{"compound": "Al6Y", "space_group": "P4/nbm, tetragonal", "system": "yttrium-site zirconium (Zr_Y), substitution level 1/4", "method": "r2SCAN+D3(BJ)", "remark": "doubtful: it includes the strain energy of another functional's geometry", "ΔE_sub [eV]": 0.78}
{"compound": "MnCs3H5", "space_group": "I4/mcm, tetragonal", "system": "cesium-site potassium (K_Cs) (8-fold site), substitution level 1/12", "method": "HSE06", "ΔE_sub [eV]": 0.09}
{"compound": "Ge3SeTe2", "space_group": "P3m1, trigonal", "system": "selenium-site phosphorus (P_Se), substitution level 1/4", "method": "optB86b-vdW", "remark": "doubtful: it includes the strain energy of another functional's geometry", "ΔE_sub [eV]": 1.01}
{"compound": "InZr3N2", "space_group": "P6_3/mmc, hexagonal", "system": "nitrogen-site phosphorus (P_N), substitution level 1/12", "method": "HSE06", "ΔE_sub [eV]": 1.94}
{"compound": "TaHf2TiSe8", "space_group": "C2/m, monoclinic", "system": "selenium-site antimony (Sb_Se) (next to 1 Hf and 2 Ta), substitution level 1/24", "method": "MACE-MPA-0 (machine-learned potential)", "remark": "doubtful: it includes the strain energy of another functional's geometry", "ΔE_sub [eV]": 1.87}
{"compound": "V2Hf3Se9Te", "space_group": "P3m1, trigonal", "system": "vanadium-site bismuth (Bi_V) (next to 6 Se), substitution level 1/6", "method": "MS-PBEl", "remark": "doubtful: it includes the strain energy of another functional's geometry", "ΔE_sub [eV]": 1.46}
{"compound": "Mo3TaS7Se", "space_group": "P3m1, trigonal", "system": "selenium-site chlorine (Cl_Se), substitution level 1/4", "method": "r2SCAN+D3(BJ)+SOC", "remark": "doubtful: it includes the strain energy of another functional's geometry", "ΔE_sub [eV]": 0.44}
{"compound": "Sn3La4", "space_group": "I-43d, cubic", "system": "tin-site aluminum (Al_Sn), substitution level 1/12", "method": "BEEF-vdW", "remark": "doubtful: it includes the strain energy of another functional's geometry", "ΔE_sub [eV]": 1.51}